Computed values

[DD-r2SCANH] Sc2Si3O9 (P6_3/mcm, no. 193): DD-r²SCANH direct–fundamental gap difference Eg,dir − Eg = 0.04 eV
[DD-r2SCANH with spin-orbit coupling] LaAlGe2O7 (P2_1/c, no. 14): DD-r²SCANH direct–fundamental gap difference Eg,dir − Eg = 0.32 eV